Q: What does r2SCAN+D3(BJ)-ATM give for ordered AlP0.5Sb0.5 (Pmc21) (+1.2% uniaxial deformation along [001]) (remark: doubtful)?
A: The orientationally averaged electronic relative permittivity εr,∞ is 9.006 and the isotropically averaged refractive index n(λ → ∞) is 3.001.

Q: What does PBEsol give for K2CdThTeS3 (Pm)?
A: The orientationally averaged electronic relative permittivity εr,∞ is 5.701 and the isotropically averaged refractive index n(λ → ∞) is 2.388.

Task: estimate the PBEsol result for Cs2SrGe2Se2S2 (C2/m) (lattice fixed to that of Cs2SrSn2Se2S2) (remark: doubtful).
Answer: orientationally averaged electronic relative permittivity εr,∞ 6.077 and isotropically averaged refractive index n(λ → ∞) 2.465

Task: estimate the PBEsol result for La2NSeF (C2/m).
Answer: orientationally averaged electronic relative permittivity εr,∞ 6.278 and isotropically averaged refractive index n(λ → ∞) 2.506

Q: What does PBEsol give for spinel MgAl2Se4?
A: The orientationally averaged electronic relative permittivity εr,∞ is 6.954, the isotropically averaged refractive index n(λ → ∞) is 2.637 and the signed birefringence (nε − nω) is 0.000.

Q: What does r2SCAN+D3(BJ) give for 27R-silicon carbide (R3m)?
A: The orientationally averaged electronic relative permittivity εr,∞ is 6.616, the isotropically averaged refractive index n(λ → ∞) is 2.572 and the signed birefringence (nε − nω) is 0.046.
Experimentally, SiC (phase not stated) has an electronic permittivity of 6.7 (table mostly at 300 K) and a size of the birefringence of 0.043 (single crystal, at 589 nm). Experimentally, SiC (trigonal) has a refractive index of 2.654 (293 K).

Q: What does LDA give for Cs2Rb4OTe2 (C2/m)?
A: The orientationally averaged electronic relative permittivity εr,∞ is 4.470 and the isotropically averaged refractive index n(λ → ∞) is 2.114.

Q: What does PBEsol give for NaCu2VSe4 (P-42m) (remark: doubtful)?
A: The orientationally averaged electronic relative permittivity εr,∞ is 5.707 and the isotropically averaged refractive index n(λ → ∞) is 2.389.

Task: estimate the PBEsol result for Ba3Al2MoO9 (P-3m1).
Answer: orientationally averaged electronic relative permittivity εr,∞ 5.197, isotropically averaged refractive index n(λ → ∞) 2.280 and signed birefringence (nε − nω) -0.003

Task: estimate the PBEsol result for CsRbMg2Cl6 (Fm-3m).
Answer: orientationally averaged electronic relative permittivity εr,∞ 3.017, isotropically averaged refractive index n(λ → ∞) 1.737 and signed birefringence (nε − nω) 0.000

Task: estimate the r2SCAN result for Al3Ga5C2O8 (P1).
Answer: orientationally averaged electronic relative permittivity εr,∞ 3.527 and isotropically averaged refractive index n(λ → ∞) 1.878

Task: estimate the r2SCAN result for Tl3OCl (C2/m) (remark: doubtful).
Answer: orientationally averaged electronic relative permittivity εr,∞ 8.632 and isotropically averaged refractive index n(λ → ∞) 2.938

Task: estimate the N12 result for strontium stannate (Cmcm).
Answer: orientationally averaged electronic relative permittivity εr,∞ 4.109 and isotropically averaged refractive index n(λ → ∞) 2.027

Task: estimate the PBEsol result for CdPb2S3 (Immm) (+1.6% equibiaxial strain in (001), other strain components zero) (remark: doubtful).
Answer: orientationally averaged electronic relative permittivity εr,∞ 14.07 and isotropically averaged refractive index n(λ → ∞) 3.751

Task: estimate the r2SCAN+D4 result for rock-salt barium polonide.
Answer: orientationally averaged electronic relative permittivity εr,∞ 6.054, isotropically averaged refractive index n(λ → ∞) 2.460 and signed birefringence (nε − nω) 0.000

Task: estimate the r2SCAN result for MgHgI2 (P63/mmc).
Answer: orientationally averaged electronic relative permittivity εr,∞ 3.468, isotropically averaged refractive index n(λ → ∞) 1.862 and signed birefringence (nε − nω) -0.153

Q: What does r2SCAN give for FrKCl2 (R-3m)?
A: The orientationally averaged electronic relative permittivity εr,∞ is 2.381, the isotropically averaged refractive index n(λ → ∞) is 1.543 and the signed birefringence (nε − nω) is 0.006.

Task: estimate the PBEsol result for YAlPAs (P3m1).
Answer: orientationally averaged electronic relative permittivity εr,∞ 9.393 and isotropically averaged refractive index n(λ → ∞) 3.065

Q: What does PBEsol give for In2GaAl2N5 (R3m) (remark: doubtful)?
A: The orientationally averaged electronic relative permittivity εr,∞ is 6.477 and the isotropically averaged refractive index n(λ → ∞) is 2.545.

Q: What does PBEsol give for CdZn5Te6 (R3m) (remark: doubtful)?
A: The orientationally averaged electronic relative permittivity εr,∞ is 9.012, the κl,avg (300 K) is 6.704 W/(m K), the lattice contribution to the thermal conductivity normal to the c axis at room temperature is 7.450 W/(m K), the lattice thermal conductivity parallel to c (300 K) is 5.212 W/(m K), the directionally averaged lattice thermal conductivity at room temperature without isotope scattering is 6.883 W/(m K) and the isotropically averaged refractive index n(λ → ∞) is 3.002.

Task: estimate the r2SCAN+D3(BJ)-ATM result for RbK2Ag3Sb2 (R-3m).
Answer: orientationally averaged electronic relative permittivity εr,∞ 7.543 and isotropically averaged refractive index n(λ → ∞) 2.747

Task: estimate the r2SCAN+D3(BJ) result for Rb2LiTcO4 (I-4) (remark: doubtful).
Answer: orientationally averaged electronic relative permittivity εr,∞ 3.939 and isotropically averaged refractive index n(λ → ∞) 1.985

Task: estimate the HLE16 result for ordered In1.5Ga0.5O3 (R3).
Answer: orientationally averaged electronic relative permittivity εr,∞ 3.920, isotropically averaged refractive index n(λ → ∞) 1.980 and signed birefringence (nε − nω) -0.041

Task: estimate the PBEsol result for LuIn2GaN4 (P3m1) (remark: doubtful: two programs disagree under PBEsol).
Answer: orientationally averaged electronic relative permittivity εr,∞ 7.532 and isotropically averaged refractive index n(λ → ∞) 2.744